First-principles data

[r2SCAN+D4] ordered PSe0.75S0.25 [Cmc2_1]: density ρ = 2.88 g/cc, decomposition energy ΔEd (compound minus competing phases) = 70 meV atom⁻¹
[HSEsol] Sr3BiO3Br3 [Pmm2]: calculated energy gap = 3.22 eV
[DFT (PBE)] EuMg2As2 [P-3m1]: largest atom-resolved magnetic moment = 6.80 Bohr magnetons, magnetisation μ0M = 0.67 T, absolute spin polarisation at the Fermi level = 100 %, magnetic energy difference ΔE = E_other − EFM (lowest-energy other order) = 1 meV per magnetic atom
[r2SCAN meta-GGA] AgIn5S8 [F-43m]: enthalpy of formation = -0.73 eV/atom